Within r2SCAN on HSE06 geometries, a pair made of a hydrogen interstitial defect and a gallium-on-magnesium substitution in rock-salt MgO (charge +1, spin 1/2, about C4v symmetry, nucleus: Mg with 6 O at 2.04 to 2.20 Å and 1 H at 2.28 Å, 2.28 Å from the atom with the most spin, mean of 4 alike) (remark: this charge is never the stable one; the isotropic part lacks core polarization) is found to have an isotropic HFCC of magnesium-25 of 0.56 MHz and an anisotropic ²⁵Mg hyperfine coupling constant b (A∥ = a + 2b) of -0.13 MHz.
Within HSE06 on r2SCAN+rVV10 geometries, orthorhombic Pca2_1 HfO2:Sr (3.12% of cation sites) with compensating vacancies on 1.56% and additional uncompensated vacancies on 1.56% of the O sites (zero external stress, one special quasi-random Hf31SrO62 cell, domain-wall-free switching with interchange of the spacer and polar layers) (remark: not checked against measurements; may be too low, as this method's own top may lie elsewhere; another path to the same state is lower) is found to have a ferroelectric switching energy barrier of 63.4 meV per formula unit.